Simulation summary

compound  system  method  remark  result
clean In₀.₅Ga₀.₅As(110) surface  surface Ga atom (bonded to 3 As, and to O of the adsorbate; 0.6 Å below the adsorbate-free surface's top heavy atom) beside intact adsorbed MeOH, 0.69 nm⁻² coverage  r2SCAN ΔSCF on r2SCAN+rVV10 geometries  its lab check passed, but had no case like this; the alloy is an ordered stand-in; its calibration, in a metal, may not carry over  core-level Ga 2p3/2 binding energy (from the vacuum level of the adsorbate-free surface, calibrated to one measured line) 1121.93 eV
clean GaN(101̄0) surface  surface Ga atom (bonded to 3 N, and to Cl of the adsorbate; 0.1 Å below the adsorbate-free surface's top heavy atom; Ga-N 1.88 to 1.97 Å, Ga-adsorbate Cl 2.52 Å) beside intact adsorbed Si2Cl6, 1.01 nm⁻² coverage  HSE06 ΔSCF on r2SCAN+rVV10 geometries  its lab check passed, but had no case like this; partly dissociated, with a bond stretched by over 18%; its calibration, in a metal, may not carry over; at best metastable, as a reacted form is lower  core-level Ga 2p3/2 binding energy (from the vacuum level of the adsorbate-free surface, calibrated to one measured line) 1123.00 eV
distorted form of the adsorbate-free c-TaN(100) surface  Ga atom (in Cl2Ga; bonded to 2 Cl, and to Ta of the surface) of reacted GaCl3 (split into Cl2Ga (on Ta) and Cl (on Ta)), 0.65 nm⁻² coverage  RPBE ΔSCF on r2SCAN+rVV10 geometries  its lab check passed, but had no case like this; the thin slab distorts; the surface is metastable, as it has a lower form; the slab is probably too thin, so it may be 0.4 eV off; its calibration, in a metal, may not carry over; other products may be lower  core-level Ga 2p3/2 binding energy (from the Fermi level, calibrated to one measured line) 1116.93 eV
non-crystalline InGaZnO₄ carrying 6.9 OH per nm² of surface  surface Ga atom (bonded to 4 O, and to O of the adsorbate; 2.2 Å below the adsorbate-free surface's top heavy atom) beside the adsorbed product of the step O-InCl2* + H2O → O-InCl(OH)* + HCl (earlier: InCl3 monomer binds at O-H and loses Cl as HCl), 0.86 nm⁻² coverage  HSE06 ΔSCF on r2SCAN+rVV10 geometries  its lab check passed, but had no case like this; one small patch, and a learned potential made the glass; the surface is metastable, as it has a lower form; its calibration, in a metal, may not carry over; the product may have lower forms  core-level Ga 2p3/2 binding energy (from the vacuum level of the adsorbate-free surface, calibrated to one measured line) 1121.87 eV
bare β-Ga2O3(010)  surface Ga atom (bonded to H and 3 O; 0.2 Å above the adsorbate-free surface's top heavy atom) beside reacted SiH3(NiPr2) (split into C6H16NSi (on Ga and O) and H (on Ga)), coverage 0.73 per nm²  PBEsol ΔSCF on r2SCAN+rVV10 geometries  its lab check passed, but had no case like this; the surface is metastable, as it has a lower form; its calibration, in a metal, may not carry over; other products may be lower  core-level Ga 2p3/2 binding energy (from the vacuum level of the adsorbate-free surface, calibrated to one measured line) 1122.74 eV
non-crystalline HfO₂ carrying 6.7 OH per nm² of surface  Ga atom (bonded to 3 Cl, and to O of the surface) of intact adsorbed GaCl3, 0.84 nm⁻² coverage  HSE06 ΔSCF on r2SCAN+rVV10 geometries  its lab check passed, but had no case like this; one small patch, and a learned potential made the glass; its calibration, in a metal, may not carry over; a bond of the surface opens  core-level Ga 2p3/2 binding energy (from the vacuum level of the adsorbate-free surface, calibrated to one measured line) 1123.24 eV
hydroxyl-terminated α-Al₂O₃(0001) at a bridging OH coverage of 15.3 nm⁻²  Ga atom (in Cl5Ga2; bonded to 3 Cl, and to 3 O of the surface) of the adsorbed product of the step O-H* + Ga2Cl6 → O-Ga2Cl5* + HCl, 0.73 nm⁻² coverage  r2SCAN ΔSCF on r2SCAN+rVV10 geometries  its lab check passed, but had no case like this; its calibration, in a metal, may not carry over; the product may have lower forms  core-level Ga 2p3/2 binding energy (from the vacuum level of the adsorbate-free surface, calibrated to one measured line) 1122.34 eV